DFT results

At the r2SCAN+rVV10 level, the reaction SiMe3(NMe2) → SiMe3* + NMe2* (dissociative adsorption) on bare Rh(111) (0.99 nm² cell) (remark: r2SCAN+rVV10's magnetism here may be an artefact) shows a zero-point vibrational energy (ZPVE) correction to the adsorption energy of the reactant before it reacts of -0.02 eV and a zero-point vibrational contribution to the energy of reaction, with the separated reactants as the zero of energy and the product as the final state of -0.05 eV. According to rev-vdW-DF2, N(CH3)2(ads) on β-Mo2N(001) (Mo/N-term.) has a smallest bond length between N of the adsorbate and Mo of the surface of 2.25 Å, a length of the longest C-H bond within the adsorbed species of 1.11 Å and a length of the longest C-N bond within the adsorbed species of 1.48 Å. At the ωB97X-D3(BJ) level, gaseous YCl2Br⁻ (doublet, anion of: bromodichloroyttrium) shows a zero-point energy of 0.064 eV. According to RPBE-D3//r2SCAN+rVV10, Ta(NtBu)(NEt2)3 adsorbed on bare bixbyite Y2O3(111) (coverage 0.52 per nm², intact) (remark: not checked against measurements) has a ΔE_ads (negative means binding) of -2.47 eV. According to ωB97M-V//r2SCAN+rVV10, a neutral Bi atom on As's site in bare c(4×4)β-reconstructed GaAs(001) surface (1.28 nm² surface cell) (remark: r2SCAN+rVV10 missed its lab check) has a segregation energy from the eighth atomic layer to the top atomic layer (negative if favourable) of -1.45 eV, a segregation energy from the eighth atomic layer to the second atomic layer (a fourfold site next to two anions) (negative if favourable) of -0.57 eV, a segregation energy from the eighth atomic layer to the second atomic layer (a threefold site next to one anion) (negative if favourable) of -1.01 eV, a segregation energy from the eighth atomic layer to the fourth atomic layer (negative if favourable) of -0.28 eV and a segregation energy from the eighth atomic layer to the sixth atomic layer (negative if favourable) of 0.05 eV. According to rev-vdW-DF2 with spin-orbit coupling, parallel bilayer GaS with AbbA BccB stacking (site order bottom to top, uppercase = anion, symmetric double-gate doping, T_el = 300 K, fixed ions) (remark: not checked against measurements) has a proportion of carriers residing in layer 1 from the bottom for a total sheet electron density of 0.3×10¹³ cm⁻² of 0.52, a proportion of carriers residing in layer 2 from the bottom for a total sheet electron density of 0.3×10¹³ cm⁻² of 0.48, a proportion of carriers residing in layer 1 from the bottom for a total sheet electron density of 1×10¹³ cm⁻² of 0.51, a proportion of carriers residing in layer 2 from the bottom for a total sheet electron density of 1×10¹³ cm⁻² of 0.49, a proportion of carriers residing in layer 1 from the bottom for a total sheet electron density of 3×10¹³ cm⁻² of 0.50 and a proportion of carriers residing in layer 2 from the bottom for a total sheet electron density of 3×10¹³ cm⁻² of 0.50. At the DFT-r2SCAN level, an O atom (neighbours Ga at 1.80 Å (which has 4 O), In at 2.12 Å (4 O), Zn at 2.17 Å (4 O), Zn at 2.32 Å (4 O); 2.92 Å from the defect) at an O vacancy (charge +1; the missing O was bonded to 1 In and 2 Zn; nearest metals Zn at 2.0 Å, Zn at 2.3 Å, In at 2.3 Å, Ga at 3.3 Å and Ga at 3.5 Å) in amorphous In-Ga-Zn-O (In:Ga:Zn = 1:1:2) (remark: a learned potential made the glass; it may ionize in a larger cell; this form is never the stable one in HSE06) shows a s-projected atomic spin population (PAW sphere) of 0.006 electrons and a n_p↑ − n_p↓ within the atomic PAW sphere of 0.043 electrons. At the r2SCAN with HSE06 band edges level, a substitutional Al atom in diamond (carbon) (remark: this method missed its lab check on levels) shows a ZPL position for electron capture by a center of charge 0 of 4.06 eV, an E_rel (e⁻ capture at q = 0) of 0.12 eV, a mean phonon energy ħω for electron capture at q = 0 of 147 meV, a lower bound on the Huang–Rhys factor S for electron capture in charge state 0 of 0.8, a classical ΔE_b for nonradiative electron capture at charge 0 of 31.31 eV and a free-to-bound emission linewidth at room temperature (electron capture in charge state 0) of 0.32 eV. At the rev-vdW-DF2//r2SCAN+rVV10 level, tricarbonyl(2,3-dimethylbutadiene)ruthenium adsorbed on 4H-SiC(0001), with one OH on each top Si atom (coverage 1.02 per nm², intact) (remark: not checked against measurements; an idealized termination) shows a ΔE_ads (negative means binding) of -0.51 eV. According to PBE0-D3(BJ)//ωB97X-D3(BJ), the gas-phase dissociative electron attachment e⁻ + Nb(NtBu)Cl2 → Nb(NtBu)Cl⁻ + Cl (remark: not checked against measurements; a ground state's spin is unsure) has a thermodynamic threshold energy at 0 K of 3.46 eV. According to PBEsol (partly with r2SCAN force constants) + T-matrix and Boltzmann transport, Y on B's site in BN (space group F-43m) (neutral, 1e20 defects/cm³) (remark: the same calculation in r2SCAN missed its lab check; from a small supercell, whose images affect the defect strongly) has a phonon thermal conductivity at room temperature with the defect's mass mismatch but unchanged force constants of 350 W m-1 K-1 and a κ_L (300 K, defect IFC perturbation only) of 306 W m-1 K-1. At the HISS level, V_O near the a-SiO2/1L-MoS2 interface (2.5 Å into the amorphous SiO2 from interface 1, total charge +1, reaction: Si-H-Si → Si-Si + H on a nearby anion) (remark: one path at one site in one model; the products have a lower arrangement; not checked against measurements) shows a reverse activation energy of 2.37 eV and a ΔE_rxn of 0.67 eV. According to TASK, hexagonal nickel antimonide (remark: not checked against measurements) has a Fermi surface area (both spin channels included) of 30.4 Å⁻², an average Fermi velocity of 8.92 ×10⁵ m/s and a density of states at the Fermi level of 0.394 states/(eV atom). According to rev-vdW-DF2, one Sr atom on a perfect, vacancy-free 1H-TaS2 ML sheet (freestanding) (remark: the same calculation in r2SCAN+rVV10 missed its lab check) has an E_sheet + E_free atom − E_sheet+atom at the most stable site of 4.74 eV, an E_TS − E_free atom for penetration through the sheet of 1.78 eV, a lowest-energy-site energy with respect to bulk strontium of -3.16 eV and an E_TS for penetration vs. bulk Sr of 3.36 eV. According to ωB97M(2)//PBE0-D3(BJ), gaseous MoHCl3(thf)2 (thf: tetrahydrofuran) has an energy of the broken-symmetry singlet relative to the triplet of 42.0 kJ/mol. According to r2SCAN+rVV10, an N atom (bonded to N and O) of intact adsorbed N2O on bare α-Al2O3(0001) (coverage 0.73 per nm²) has a N–N bond length of 1.11 Å, a nitrogen–oxygen bond length of 1.20 Å and a height along the surface normal, measured from the adsorbate-free slab's topmost heavy atom of 2.5 Å. According to rev-vdW-DF2//r2SCAN+rVV10, the reaction Mo(PhEt)2 → C16H19Mo* + H* (by C-H scission, on the surface's metal atoms; Mo(PhEt)2 = bis(ethylbenzene)molybdenum) at a full inhibitor layer of pyridine (bound by pyridine → C5H4N* + ½ H2; 4.5 per nm²) on pristine (100) surface of TiN (1.78 nm² supercell) (remark: not checked against measurements; a structure isn't fully relaxed; its electronic state is in doubt; other bonds change too; the inhibitors move aside, over an unknown barrier) has a transition-state energy relative to the separated reactants of 2.07 eV and a ΔE_TS, inhibited minus uninhibited surface, each at its best site of 1.89 eV. According to ωB97M-V with measured sublimation enthalpies and rev-vdW-DF2's formation energy of the solid, the reaction 14 Al(CH3)2Cl(g) + TiF4(g) → Al3Ti(s) + 7 Al(CH3)Cl2(g) + 4 AlF(g) + 21 CH3(g) (remark: this method missed its lab check) has a ΔH_rxn(298 K) of 41.60 eV. According to ωB97X-D3(BJ), gaseous Sn(CH2tBu)Cl3⁻ (doublet, anion of: trichloro(neopentyl)tin) has a distance between the central Sn atom and a coordinating C atom of 2.164 Å, a shortest center-to-ligand Sn-Cl distance of 2.396 Å, a longest Sn(center)–Cl(ligand) distance of 2.532 Å, a smallest C–Sn–Cl valence angle of 97 °, a θ_max(C–Sn–Cl) of 99 ° and a θ_min(Cl–Sn–Cl) of 96 °. According to HSE06 ΔSCF on r2SCAN geometries, an In atom (with a share of the trapped electrons; neighbours O at 2.17, 2.20, 2.26 and 2.28 Å; nearest metal In at 3.18 Å; 5.02 Å from the defect) at interstitial H (charge -1; as a hydroxyl; nearest metals Zn at 2.5 Å, In at 2.7 Å, In at 2.7 Å, In at 2.9 Å and Ga at 3.1 Å) in amorphous In-Ga-Zn-O (In:Ga:Zn = 4:2:3) (remark: not checked against measurements; a learned potential made the glass; it may ionize in a larger cell; metals trap two of the electrons, and in HSE06 such forms are almost never as stable as charge +1; without the cell's charged background, about 0.2 eV higher per unit of positive charge) has an In 3d BE shift vs. mean In BE of the defect-free film of -0.40 eV. According to DFT-HSE06, a substitutional Fe atom in diamond cubic silicon (space group #227) (chemical potentials referenced to the elemental phases) (remark: a hybrid suits this metal reservoir poorly; not checked against measurements) has an energy of defect formation with the Fermi level at the gap centre of 2.56 eV, a most stable charge state with the Fermi level at midgap of 0.00 e, a formation energy (charge 0, Fermi level at VBM) of 2.56 eV and a formation energy (charge -1, Fermi level at VBM) of 3.30 eV. According to HSE06+rVV10 on r2SCAN+rVV10 geometries, one In atom on free-standing pristine monolayer 1H-MoSe2 (remark: the same calculation in r2SCAN+rVV10 missed its lab check) has an E_sheet + E_free atom − E_sheet+atom at the most stable site of 1.32 eV and an E_TS − E_free atom for penetration through the sheet of 3.15 eV. At the CCSD(T)//ωB97X-D3(BJ) level, gas-phase GaH3(C2H4) fragmentation yielding GaH3 and C2H4 (remark: not checked against measurements) shows a D_0 of 0.32 eV. At the ωB97M-V//ωB97X-D3(BJ) level, the removal of one hydrogen atom from an isolated CHBr2 molecule to leave CBr2 (remark: not checked against measurements) shows a D_0 of 3.72 eV.